Compound & Case & Functional & Shortest O(adsorbate)-Mo(surface) bond length [Å] & Largest change in C-O bond length on adsorption [Å] & Largest change in O-H bond length on adsorption [Å] & Maximum adsorption-induced C–C bond length change [Å] \\
\hline
tBuOH adsorbed on bare Mo(110) & coverage 0.89 per nm², intact & r2SCAN+rVV10 & 2.36 & 0.071 & 0.017 & -0.011 \\